* monoclinic ordered Cs1.5K0.5LiPO4 [P21/m]: HSE calculated band gap 5.82 eV
* tetragonal Pt-Hg compound PtHg2 [P4/mmm]: r²SCAN bulk modulus 100 GPa
* hexagonal O25Si6Sr4Y6 [P-6], (0001) surface: r²SCAN surface energy 0.81 J/m²
* rhombohedral Ba3InIr2O12ScSr3 [R32]: HSE calculated band gap 2.98 eV
* Sr11P6O2 [C2]: r²SCAN volume 28.2 Å³ per atom
* Al2AsP [I-42d]: HSE calculated band gap 2.14 eV
* orthorhombic calcium tantalum oxide Ca2TaO4 [Pbca], (101) surface: r²SCAN (remark: perhaps lowered by a distortion) surface energy 0.82 J/m²
* monoclinic MgNiO7P2 [C2]: r2SCAN+U density 3.66 g/cm³, energy above competing phases 7 meV/atom
* tetragonal copper gallium phosphide Cu3GaP2 [I-42d]: HSEsol calculated band gap 0.08 eV
* monoclinic niobium oxide Nb12O29 [C2/m]: r²SCAN shear modulus 63 GPa, Young's modulus 168 GPa
* rhombohedral rhodium oxide Rh2O3 [R-3c]: r2SCAN+rVV10 calculated band gap 0.99 eV; vs observed: band gap 1.4 eV (I)
* trigonal magnesium indium telluride Mg3In6Te8 [P-3m1]: r2SCAN+rVV10 formation energy -0.55 eV per atom
* monoclinic chromium rhodium telluride CrRh2Te4 [C2/m]: r²SCAN formation energy -0.43 eV per atom
* Bi6IrO12 [R-3]: PET-OMat corrected by r2SCAN, by classical dynamics activation energy of O's diffusion with 2% of its sites empty, in dynamics under a potential corrected by DFT 0.70 eV, log10 of O's tracer diffusion coefficient (or its upper limit) at 1200 K with 2% of its sites empty, in dynamics under a potential corrected by DFT -5.95 cm²/s, log ionic conductivity of O (or its upper limit) at 1200 K with 2% of its sites empty -1.00 log₁₀ of S/cm
* zinc-blende BeTe: HSE calculated least direct gap 4.48 eV, calculated band gap with spin-orbit coupling 2.35 eV; vs observed: smallest direct gap 4.1 eV (298 K), band gap 2.8 eV (zinc blende, 300 K, indirect, optical reflection)
* Sr3GeS4 [Pmn21]: HSE formation energy -1.82 eV per atom